Computed values

formula, symmetry, functional, result
AcBaSb, I4/mmm, r2SCAN+rVV10, formation energy -1.0 eV/atom
PbInLi2, Fm-3m, r2SCAN, formation energy -0.3 eV/atom
Li2CaZn, Fm-3m, PBEsol, formation energy 0.0 eV/atom
SrB6O10, P1, r2SCAN+rVV10, density 2.87 g/cm³; cohesive energy 6.73 eV/atom